Simulation summary

1. monoclinic HfO2, silicon–lithium defect pair (Si_Hf–Li_i), charge -1, atom: Li with 5 O at 1.95 to 2.23 Å, 1 Si at 2.21 Å and 4 Hf at 2.65 to 2.81 Å, part of the defect: DFT (r2SCAN) ground-state q_Bader(Li) 0.82 e
2. Co monomer on Ta(110) with a quarter of the first-layer atoms replaced by Pb: transition-state theory on PBEsol with r2SCAN+rVV10's prefactor (remark: not checked against measurements; the adatom is metastable, as it's lower once it enters or rearranges the surface; functionals disagree on its spin; the added element's arrangement is assumed) hop frequency per pathway in the easiest direction at 25 °C 2.8e-13 s⁻¹, hop frequency per pathway in the easiest direction at 100 °C 3.2e-08 s⁻¹, hop frequency per pathway in the easiest direction at 250 °C 0.018 s⁻¹, hop frequency per pathway in the easiest direction at 400 °C 29 s⁻¹
3. bare Cu(111) surface, surface Cu atom (bonded to 9 Cu, and to C of the adsorbate; 0.1 Å above the adsorbate-free surface's top heavy atom; one of 6 alike) beside the adsorbed product of the step W(CO)5* → W(CO)4* + CO* (earlier: W(CO)6 dissociates at its bond to CO), adsorbate coverage of 1.14 per nm²: r2SCAN ΔSCF on r2SCAN+rVV10 geometries (remark: its lab check passed, but had no case like this; the product may have lower forms) Cu 2p3/2 binding energy (referenced to the Fermi level, calibrated to one measured line) 932.97 eV, ΔE_B(Cu 2p3/2) relative to the substrate line 0.17 eV, initial-state term of ΔE_B(Cu 2p3/2) relative to the substrate line 0.19 eV, final-state (screening) contribution to the Cu 2p3/2 binding energy shift from the substrate line -0.02 eV
4. MgO in Fm-3m, B on Mg's site next to N on O's site, charge 0: DFT (r2SCAN) Bader charge of one Mg atom 3.0 Å from the defect center 1.66 e, mean Bader charge per atom for 2 O atoms lying 3.1 Å from the defect center -1.67 e, Bader charge of one O atom 3.5 Å from the defect center -1.64 e, mean Bader charge per atom for 2 Mg atoms lying 4.2 Å from the defect center 1.67 e, Bader charge of one Mg atom 4.7 Å from the defect center 1.66 e